Simulation summary

| formula | case | method | remark | average linear lattice expansion if the cell were free to relax [%] | lattice strain Δa/a0 normalised by the number of dopant atoms per unit volume [Å^3] | calculated Eg(strained) − Eg(unstrained) for the dopant-induced lattice strain alone [eV] |
|---|---|---|---|---|---|---|
| F-43m BAs host with silicon incorporated at 1.56% of the arsenic lattice positions (5.7×10²⁰ cm⁻³) | periodic array of neutral dopants, at the undoped r2SCAN lattice | r²SCAN | not checked against measurements | -0.042 | -0.73 | -0.001 |